| Crystal | Space group | Case | Functional | Remark | Result |
|---|---|---|---|---|---|
| gas-phase dissociative electron attachment e⁻ + Si(O)MeF → Si(O)Me + F⁻ | - | - | r2SCAN-D4//ωB97X-D3(BJ) | not checked against measurements | thermochemical reaction threshold ΔE(0 K) 3.00 eV |
| Zr2Si | I4/mcm | (101) top surface, current in that plane and perpendicular to [11-1], single crystal with fully diffuse surfaces | r2SCAN + a Boltzmann size-effect model | not checked against measurements; its bulk resistivity comes from a calculation that missed its lab check | line resistivity at 295 K (5 nm CD, aspect ratio 1) 86.4 μΩ-cm; line resistivity at 295 K (10 nm CD, aspect ratio 1) 56.9 μΩ-cm; line resistivity at 295 K (20 nm CD, aspect ratio 1) 42.1 μΩ-cm |